MgZnSe2 (P-4m2), Pt on Zn's site, an ordered alloy by r2SCAN+rVV10 with HSE06 band edges → q_min (lowest stable charge state) -2 e